At the r2SCAN+rVV10 level, monoclinic PtCuCsSe5 (P21/m, monoclinic) shows an E_form of -0.49 eV per atom.
At the r2SCAN+rVV10 level, cubic K6OTe2 (Fm-3m, cubic) shows an E_form of -1.22 eV per atom.
According to r2SCAN, rhombohedral LuNaO2 (R-3m, rhombohedral) has an E_form of -3.06 eV per atom.
According to PBEsol, hexagonal VLaGe3 (P63/mmc, hexagonal) has an E_form of -0.64 eV per atom.
At the r2SCAN level, SrNiTeO6 (P312) shows an E_form of -1.65 eV per atom.
According to r2SCAN+rVV10, trigonal Nb3SI4Cl3 (P3m1, trigonal) has an E_form of -1.15 eV per atom.
At the r2SCAN+rVV10 level, tetragonal GaBF4 (I-42m, tetragonal) shows an E_form of -2.62 eV per atom.
According to r2SCAN, cubic Cu4ThLi (F-43m, cubic) has an E_form of -0.12 eV per atom.
At the r2SCAN level, monoclinic Ti3HfC4 (C2/m, monoclinic) shows an E_form of -0.97 eV per atom.
At the r2SCAN level, rhombohedral Rh3NiB3 (R-3, rhombohedral) shows an E_form of -0.34 eV per atom.
According to r2SCAN, MgCdZn2Te4 (I-42m) has an E_form of -0.68 eV per atom.
According to r2SCAN, orthorhombic IrYNaO4 (Pnma, orthorhombic) has an E_form of -2.12 eV per atom.
According to HSE06+D3, tetragonal GaCd2CuTe4 (I-42m, tetragonal) has an E_form of -0.39 eV per atom.
At the r2SCAN level, orthorhombic Ti4YN6 (Cmcm, orthorhombic) shows an E_form of -1.83 eV per atom.
At the r2SCAN+rVV10 level, orthorhombic NbAg2KSe4 (Ama2, orthorhombic) shows an E_form of -0.73 eV per atom.
At the r2SCANh level, Ag16Zn8ZrSi7Se32 (I-4) shows an E_form of -0.55 eV per atom.
At the r2SCAN level, monoclinic Ru16CuBa7O48 (Cm, monoclinic) shows an E_form of -1.56 eV per atom.
According to r2SCAN, monoclinic Pt8Si2P (C2/m, monoclinic) has an E_form of -0.47 eV per atom.
At the r2SCAN level, orthorhombic FeTbSi2 (Cmcm, orthorhombic) shows an E_form of -0.62 eV per atom.
According to r2SCAN, hexagonal ZnTi4N2 (P63/mmc, hexagonal) has an E_form of -1.26 eV per atom.
According to r2SCAN, Mn2Al2B (Cmcm) has an E_form of -0.29 eV per atom.
At the r2SCAN+rVV10 level, AlTi4Te8 (F-43m) shows an E_form of -0.79 eV per atom.
At the r2SCAN level, orthorhombic Zn2CuGd (Cmcm, orthorhombic) shows an E_form of -0.32 eV per atom.
According to r2SCAN, Ni2AlO4 (Fd-3m) has an E_form of -1.86 eV per atom.